| Formula | Symmetry | Case | Method | Remark | Result |
|---|---|---|---|---|---|
| diamond cubic Si | Fd-3m | Cr in an interstitial position next to Zn on a lattice site, q = +1, S = 3/2, approximately C_3v symmetry | DD-PBE0 on HSE06 geometries | may be spin-contaminated | net spin on all the Cr atoms 3.19 electrons; net spin on all the Si atoms -0.09 electrons; net spin on all the Zn atoms -0.10 electrons |
| tetragonal rutile SnO2 | - | Cr dopant on a Sn site, charge +1, spin 1/2, about D2h symmetry | r2SCAN on HSE06 geometries | the ground state is unsure | net spin on all the Cr atoms 1.27 electrons; net spin on all the O atoms -0.32 electrons; net spin on all the Sn atoms 0.04 electrons |
| HfZrO4 | Pc | Cr on Hf's site, polar orthorhombic phase, Hf and Zr in alternate (001) planes, charge -2, spin 2, about C1 symmetry | HSE | - | net spin on all the Cr atoms 3.73 electrons; net spin on all the Hf atoms 0.01 electrons; net spin on all the O atoms 0.23 electrons; net spin on all the Zr atoms 0.03 electrons |
| MgO | Fm-3m | Cr on Mg's site, charge +1, spin 3/2, about Oh symmetry | PBEsol on HSE06 geometries | - | net spin on all the Cr atoms 2.76 electrons; net spin on all the Mg atoms 0.03 electrons; net spin on all the O atoms 0.22 electrons |